HISS predicts that tetragonal HgCd<sub>2</sub>MgTe<sub>4</sub> (space group P-42m) has an energy relative to the composition-weighted average of MgCd<sub>3</sub>Te<sub>4</sub> and MgHg<sub>3</sub>Te<sub>4</sub> in their P-43m forms of 1.421 meV atom⁻¹.